Simulation summary

Within DFT (PBEsol), tetragonal La2CoO4 in I4/mmm is found to have a density of 6.830 g/cm³, a mean distance to the nearest neighbour of 2.175 Å, a lattice constant a of 3.908 Å, a lattice constant c of 12.76 Å and a mean distance from the Co site to its 4 nearest neighbours of 1.954 Å.